DFT results

Task: estimate the DFT (r2SCAN) result for TiLi2Cl6 (P-31m, #162).
Answer: electronic permittivity by r2SCAN 4.19

Q: What does DFT (r2SCAN) give for AuCs2P (Cmcm, #63)?
A: The electronic permittivity by r2SCAN is 6.49.

Q: What does DFT (r2SCAN) give for BeThB2O6 (Pca21)?
A: The electronic permittivity by r2SCAN is 3.96.

Task: estimate the DFT (r2SCAN) result for post-perovskite SnCaO3.
Answer: electronic permittivity by r2SCAN 3.92

Task: estimate the DFT (r2SCAN) result for ordered Rb0.5Li0.5Br (Cmcm, #63).
Answer: electronic permittivity by r2SCAN 2.60

Q: What does DFT (r2SCAN) give for Ga2CaAs2 (R-3m, #166)?
A: The electronic permittivity by r2SCAN is 12.64.

Q: What does DFT (r2SCAN) give for Pb3Se2Br2 (R-3m, #166)?
A: The electronic permittivity by r2SCAN is 9.06.

Task: estimate the DFT (r2SCAN) result for K3NbO8 (I-42m, #121).
Answer: electronic permittivity by r2SCAN 2.66